Simulation summary

r²SCAN gives ordered SrAgP<sub>0.5</sub>Sb<sub>0.5</sub> (space group P-6m2) (+4.5% equibiaxial strain in (10-10), other strain components zero) (remark: doubtful: the gap is so narrow that the bands may be crossed or inverted) a calculated smallest valence-to-conduction band gap at the same k-point of 0.046 eV.

HISS predicts that NaO<sub>3</sub>Ta (space group Pnma) (under 3 GPa) has a calculated smallest valence-to-conduction band gap at the same k-point of 4.678 eV. As measured, NaO3Ta (perovskite, Pnma) at ambient pressure has a band gap of 4.0 eV (approximate).

r2SCANh predicts that C<sub>10</sub>H<sub>22</sub>MgN<sub>4</sub>O<sub>16</sub>P<sub>4</sub> (space group P-1) (under 4 GPa) has a calculated smallest valence-to-conduction band gap at the same k-point of 5.423 eV.

AM05 gives BiCs<sub>4</sub>O<sub>5</sub>P (space group Cm) a calculated smallest valence-to-conduction band gap at the same k-point of 1.858 eV.

ωB97X gives RbPbCl3 (space group R-3) a calculated smallest valence-to-conduction band gap at the same k-point of 9.069 eV.

DD-r2SCANH gives Sr2AgO2I (space group R-3m) a calculated smallest valence-to-conduction band gap at the same k-point of 4.714 eV and a median energy of optical transitions of 8.873 eV.

HSE06 predicts that Cl<sub>2</sub>HNa (space group Pnnm) (+3% uniaxial deformation along [010]) has a calculated smallest valence-to-conduction band gap at the same k-point of 6.829 eV, a m<sub>h</sub>* (harmonic average over directions) of 1.463 m_0, an energy difference ΔE with respect to the unstrained lattice of 1.073 meV/atom and a uniaxial stress (tension positive) of 0.565 GPa.

rev-vdW-DF2 gives F<sub>2</sub>PtSSe<sub>5</sub> (space group P1) a calculated smallest valence-to-conduction band gap at the same k-point of 1.018 eV.

LDA+U predicts that Ca<sub>2</sub>O<sub>3</sub>Zn (space group P-3m1) has a calculated smallest valence-to-conduction band gap at the same k-point of 3.269 eV.

evGW0@PBEsol predicts that RbLiCuAs (space group P21/m) (+3% biaxial strain in the (001) plane) has a calculated smallest valence-to-conduction band gap at the same k-point of 1.414 eV.

r²SCAN predicts that Al<sub>3</sub>As<sub>7</sub>Ga<sub>4</sub> (space group R3) has a calculated smallest valence-to-conduction band gap at the same k-point of 1.651 eV.

HSE06 gives TiSn2Pt2S10 (space group P3m1) (on the lattice of TiSn2Pt2Se10) a calculated smallest valence-to-conduction band gap at the same k-point of 0.927 eV.